DFT results

Si2H6(ads) on clean Ru(0001), coverage 0.99 per nm², reacted: split into Si2H2 (on Ru) and 4 × H (on Ru), 4 Si-H bonds opened; rev-vdW-DF2; minimum Si-Ru distance between adsorbate Si and surface Ru: 2.34 Å